When the C-Sb pair (C$_{i}$–Sb$_{Si}$) in diamond cubic elemental silicon (charge 0, spin 1/2, about Cs symmetry, nucleus: Si with 4 Si at 2.33 to 2.36 Å, 3.71 Å from the atom with the most spin, mean of 2 alike) is calculated with HSE06 hybrid DFT, the local spin population from Voronoi analysis is 0.028 electrons, the N$_s$↑ − N$_s$↓ in the atom's PAW sphere is 0.003 electrons, the p-projected spin magnetization within the atom's PAW sphere is 0.008 electrons and the atomic d spin population ρ$_d$ (PAW sphere) is 0.001 electrons.
We ran HSE06 on r2SCAN geometries on a Zn atom (neighbours O at 1.92, 1.96, 2.04 and 2.21 Å; nearest metal Zn at 2.87 Å; 3.07 Å from the defect) at an O vacancy (charge +2; the missing O was bonded to 2 In and 2 Zn; nearest metals Zn at 2.3 Å, Zn at 3.1 Å, In at 3.1 Å and In at 3.2 Å) in low-density amorphous structure of InGaZnO$_4$ at 5.24 grams per cubic centimetre (remark: such values missed their lab check; a learned potential made the glass) and found that its C_Q (e²qQ/h) of ⁶⁷Zn is -26.9 MHz and its asymmetry parameter η of the electric field gradient tensor is 0.23.
When interstitial Ga in wurtzite GaN (P63mc) (in its lowest form at each charge) is calculated with r2SCAN meta-GGA (remark: not checked against measurements), the relaxation volume of the defect with charge +2, electron chemical potential at the VBM is 18.7 Å³, the trace of the relaxation volume tensor for q = +2, E$_F$ at the CBM is 30.1 Å³, the linear strain dependence of the formation energy under in-plane biaxial tension on (001), defect charge +2, Fermi level pinned at the valence band edge is -335 meV/% and the strain derivative of the defect formation energy under uniaxial tension along [100], charge state +2, Fermi level at the VBM is -113 meV/%.
When the I2 stacking fault on (0001) in aluminium nitride (P6$_3$mc) (normal strain of −3% across the plane (negative = compressive), σ$_⊥$ held at the resulting value and its work included) is calculated with LDA on r2SCAN geometries, the electron potential-energy step across the fault, towards the cation face is -0.784 eV.
We ran DD-PBE0 on holes self-trapped as a peroxide in the +2 charge state in amorphous gallium zinc oxide (Ga:Zn atomic ratio 1:2) (residing within a few Å of an O atom with states at the top of the valence band, original first shell: Zn at 1.86, 1.87 and 1.87 Å) (remark: a learned potential made the glass; not checked against measurements, and a related check on crystals missed; one site in one model) and found that its E$_{CBM}$ - E(0/2+) is 2.97 eV and its E(0/2+) - E$_{VBM}$ is 0.81 eV.
We ran DFT (PBEsol) on Ir cluster with 2 atoms on Ta(110) (unreacted with the surface) (remark: the same calculation in r2SCAN+rVV10 missed its lab check) and found that its energy of the heaped or upright form less the flat-lying form is 5.36 eV.
We ran RPBE//rev-vdW-DF2 on the reaction Ni(PF3)4(g) + Al(CH3)3(g) → NiAl(s) + 4 PF3(g) + 3/2 C2H6(g) (remark: this method missed its lab check, putting depositions too far uphill) and found that its ΔE$_{elec}$ of reaction is -0.69 eV, its reaction Gibbs energy at 200 °C with all gaseous species at partial pressures of 1 bar is -3.03 eV, its reaction Gibbs energy at 300 °C with all gaseous species at partial pressures of 1 bar is -3.48 eV and its reaction Gibbs energy at 400 °C with all gaseous species at partial pressures of 1 bar is -3.92 eV.
We ran harmonic transition-state theory on optB88-vdW//rev-vdW-DF2 on C$_2$H$_5$(ad) → CH$_3$CH(ad) + H(ad) on β-Mo$_2$N(001) (Mo/N-terminated) (remark: the same calculation in rev-vdW-DF2 missed its lab check on barriers) and found that its log10(k$_f$/s⁻¹) at 200 °C is 6.9, its log10(k$_f$/s⁻¹) at 300 °C is 7.9, its log10(k$_f$/s⁻¹) at 400 °C is 8.7 and its log10 of the reverse reaction rate per site in s⁻¹ at unit coverages and 300 °C is 6.3.
We ran transition-state theory on HSE06-D3(BJ)//r2SCAN+rVV10 on the reaction [C4H10O3P]H* + Ru(EtCp)2 → [C4H10O3P]Ru(EtCp)* + EtCpH (Ru(EtCp)2 = bis(ethylcyclopentadienyl)ruthenium) at a full inhibitor layer of butylphosphonic acid (bound by BuPO3H2 + OH* → PC4H10O3* + H2O; 3.3 per nm²) on amorphous HfO2 with 6.7 OH per nm² (1.19 nm² cell, gas at 10 Pa) (remark: not checked against measurements; from a constrained structure, not a true saddle; one patch of a glass that a learned potential made; with estimated vibrations) and found that its Arrhenius activation energy for reaction from the adsorbed state (250 °C) is 2.91 eV, its base-10 logarithm of the unimolecular rate constant from the adsorbed state in s⁻¹ at 250 °C is -15.5, its log10(k_−1/s⁻¹) for the reverse step at 250 °C is 4.0 and its decadic logarithm of the reaction probability per incident molecule at 250 °C is -27.2.
When the gas-phase bond fission of WH$_2$F yielding WHF + H is calculated with ωB97M-V//ωB97X-D3(BJ) (remark: not checked against measurements), the BDE at 0 K is 3.07 eV.
We ran ωB97M-V//ωB97X-D3(BJ) on the loss of Cl⁻ from MoH$_2$Cl$_2$ on gas-phase electron attachment to leave neutral MoH$_2$Cl (remark: not checked against measurements) and found that its 0 K thermochemical threshold energy is 0.36 eV.
When the reaction Ir(CH2CHCH2)(CO)3(g) + AlI3(g) + 1/2 H2(g) → IrAl(s) + CH3CHCH2(g) + 3 CO(g) + 3/2 I2(g) is calculated with optB88-vdW//rev-vdW-DF2 (remark: this method missed its lab check, putting depositions too far uphill), the ΔE$_{elec}$ of reaction is 2.30 eV, the reaction Gibbs energy at 200 °C with all gaseous species at partial pressures of 1 bar is 0.27 eV, the reaction Gibbs energy at 300 °C with all gaseous species at partial pressures of 1 bar is -0.14 eV and the reaction Gibbs energy at 400 °C with all gaseous species at partial pressures of 1 bar is -0.53 eV.
We ran PBEsol on HSE06 geometries on the vacancy-B pair (VN–BSi) in β-trisilicon tetranitride (charge -1, spin 1/2, on the N site with 3 Si at a mean 1.73 Å, about Cs symmetry, nucleus: N with 3 Si at 1.73 to 1.74 Å, 4.49 Å from the atom with the most spin, mean of 2 alike) (remark: this charge is never the stable one) and found that its ¹⁴N Fermi contact hyperfine constant is 4.12 MHz, its nitrogen-14 anisotropic hyperfine parameter (A∥ − a)/2 is 0.18 MHz, its ¹⁴N NQCC is -2.18 MHz and its local spin population from Voronoi analysis is 0.006 electrons.
We ran PBE0-D3(BJ)/SMD//B3LYP-D4 on the aqueous oxidation of the Ge-H bond of Ge(GeH3)(OH)2-H (a cluster model of germanium) by HO2⁻ (3 further explicit waters, etchant at 1 mol/L, multistep oxidation) (remark: this method missed its lab check) and found that its relative Gibbs energy of the pre-reactive complex (25 °C, separated reactants as zero) is 5.1 kJ/mol, its Gibbs free energy of the first transition state (Ge-O bond formation and H transfer) relative to the separated reactants at 25 °C is 27.5 kJ/mol, its ΔG(separated reactants → intermediate adduct) at 25 °C is 20.7 kJ/mol, its ΔG‡ of TS2 measured from the separated reactants at 25 °C (H–O formation with Ge–H and O–O scission) is 91.4 kJ/mol and its Gibbs free energy of the product complex relative to the separated reactants at 25 °C is -370.9 kJ/mol.
We ran r2SCAN+rVV10 with HSE06 band edges on B at an interstitial site (B$_{i}$) in Ge4 S1 Se3 (P$\bar{1}$) (alloy with an ordered atomic arrangement) (remark: a lower state may be missing; a charge may not be stable) and found that its E(+/3+) - E$_{VBM}$ is 0.28 eV, its E$_{CBM}$ - E(+/3+) is 1.18 eV, its E(2-/-) - E$_{VBM}$ is 0.86 eV, its E$_{CBM}$ - E(2-/-) is 0.60 eV, its E(3-/2-) - E$_{VBM}$ is 1.05 eV and its E$_{CBM}$ - E(3-/2-) is 0.40 eV.
When ZnO (P63mc) with Be on 2.78% of the Zn sites (1.2×10²¹ cm⁻³) (periodic array of neutral dopants, at the undoped r2SCAN lattice, no spin-orbit coupling) is calculated with HSE06 on r2SCAN geometries (remark: this method missed its lab check), the calculated ΔE$_g$ on doping (host-like band edges) is 0.043 eV.
When acetic acid adsorbed on TiN(111), with a full layer of O in the places of the next N (coverage 1.08 per nm², reacted: split into C2H3O2 (on Ti) and H (on O), 1 O-H bond opened) is calculated with r2SCAN+rVV10 (remark: not checked against measurements; an idealized termination; other products may be lower), the reactive adsorption energy from the gas (negative if exothermic) is -1.31 eV.
We ran transition-state theory on ωB97M-V//PBE0-D3(BJ) on the gas-phase reaction SiCl3(NMe2) → SiHCl3 + MeN=CH2 (remark: not checked against measurements) and found that its log10 of the high-pressure-limit unimolecular rate constant k∞ in s⁻¹ at 200 °C is -22.4, its log10 of the high-pressure-limit unimolecular rate constant k∞ in s⁻¹ at 300 °C is -16.2 and its log10 of the high-pressure-limit unimolecular rate constant k∞ in s⁻¹ at 400 °C is -11.8.
We ran binary-encounter-Bethe (BEB) theory on Hartree-Fock orbitals with an ωB97M-V threshold on gaseous SnMeBr2 (name: dibromo(methyl)tin) (remark: not checked against measurements) and found that its electron-impact ionisation rate coefficient for Maxwellian electrons at kT = 2 eV is 5.5e-16 m³/s, its electron-impact ionisation rate coefficient for Maxwellian electrons at kT = 3 eV is 4.1e-15 m³/s, its electron-impact ionisation rate coefficient for Maxwellian electrons at kT = 5 eV is 2.5e-14 m³/s and its electron-impact ionisation rate coefficient for Maxwellian electrons at kT = 10 eV is 1.2e-13 m³/s.
We ran PBEsol + Boltzmann transport with a constant mean free path on SrZn5 (Pnma) (r2SCAN structure, axes b < c < a) (remark: the same calculation in r2SCAN missed its lab check; a component's sign depends on the scattering that is assumed) and found that its ordinary Hall effect (OHE) coefficient in a weak a-axis magnetic field at 295 K (negative for electrons) is 3.07 ×10⁻¹⁰ m³/C, its ordinary low-field Hall coefficient R$_H$ for B ∥ b at 295 K (negative for electrons) is 1.84 ×10⁻¹⁰ m³/C, its ordinary weak-field Hall coefficient at 295 K with the field along the c axis (negative for electron-like carriers) is 3.10 ×10⁻¹⁰ m³/C and its orientation-averaged normal Hall coefficient at 295 K (low field, negative for n-type conduction) is 2.67 ×10⁻¹⁰ m³/C.
We ran rev-vdW-DF2 on the transfer of one O atom from adsorbed cyclo[CH(O)CHCHCHCHCH] to the Ru(0001) surface to leave adsorbed C$_6$H$_6$ (remark: not checked against measurements) and found that its reaction energy with each species adsorbed separately is -1.35 eV.
We ran PBEsol + Landauer transport on N at the Σ5(001) twist GB in fcc Rh (solute in interstitial positions, 2.77 per nm² of boundary area) (remark: the same calculation in r2SCAN missed its lab check on pure metals' clean boundaries; may not be converged) and found that its solute-induced increase in specific grain boundary resistance is 0.048 fΩ m², its resistance–area product (RA) is 0.470 fΩ m², its mean electron reflectance is 52.6 % and its Landauer G/A is 1.119 ×10¹⁵ S/m².
When SrTiO$_3$ crystallized in a perovskite lattice ((110) film at -3% biaxial strain, space group Imm2, pseudocubic axes a ≤ b) is calculated with DFT (PBEsol) (remark: not checked against measurements; functionals disagree on whether it's polar; omits the quantum motion that keeps real SrTiO3 non-polar), the average Ti polar off-centering along a is 0.041 Å, the mean polar off-centring of titanium along the b axis is 0.041 Å and the mean polar off-centring of titanium along the c axis is 0.000 Å.
When the reactant complex of the gas-phase ligand exchange Cu(iPr-amd) + BH3 → CuH + BH2N(C(CH3)(NCH(CH3)2))(CH(CH3)2) (singlet; iPr-amd: N,N'-diisopropylacetamidinate) is calculated with PW6B95-D3(BJ)//ωB97X-D3(BJ) (remark: not checked against measurements), the enthalpy relative to the separated reactants at 298 K is -120.4 kJ/mol.